At the r²SCAN level, GdB2O4(OH) in P2_1, No. 4 shows an incompressibility of 114 GPa. At the r²SCAN level, Y3Ni19B10 in C2/m, No. 12 shows an incompressibility of 218 GPa. According to r²SCAN, HfTi2Mn in F-43m has an incompressibility of 89 GPa. At the r²SCAN level, GdZnSn2 in P4/nmm shows an incompressibility of 65 GPa.